Simulation summary

α-cristobalite SiO2(101) with 4.9 Si-H per nm², etch step (*O)3SiH + HCl(g) → (*O)3SiCl + H2(g) (HCl replacing H), computational cell spanning 1.63 nm² in the surface plane by transition-state theory on HSE06-D3(BJ)//r2SCAN+rVV10 with a CCSD(T) cluster correction (remark: r2SCAN+rVV10 missed its lab check on barriers) -> log10 of the reaction rate per free site in s⁻¹ from the gas phase at 1 Torr and 25 °C -27.9, log10 of the reaction rate per free site in s⁻¹ from the gas phase at 1 Torr and 250 °C -14.8, log10 of the reaction rate per free site in s⁻¹ from the gas phase at 1 Torr and 600 °C -7.7, common logarithm of the rate coefficient in s⁻¹ for crossing the barrier from the adsorbed state at 25 °C -21.8, common logarithm of the rate coefficient in s⁻¹ for crossing the barrier from the adsorbed state at 250 °C -7.4
Si(110), with one F on each top Si atom, etch step (*Si)(*SiF)2SiF + HF(g) → (*Si)(*SiF)SiF2 + *SiHF (HF breaking the Si-Si chain bond), 1.25 nm² cell by transition-state theory on rev-vdW-DF2//r2SCAN+rVV10 (remark: r2SCAN+rVV10 missed its lab check on barriers) -> log10 of the reaction rate per free site in s⁻¹ from the gas phase at 1 Torr and 25 °C -23.3, log10 of the reaction rate per free site in s⁻¹ from the gas phase at 1 Torr and 250 °C -12.0, log10 of the reaction rate per free site in s⁻¹ from the gas phase at 1 Torr and 600 °C -5.9, common logarithm of the rate coefficient in s⁻¹ for crossing the barrier from the adsorbed state at 25 °C -17.4, common logarithm of the rate coefficient in s⁻¹ for crossing the barrier from the adsorbed state at 250 °C -5.0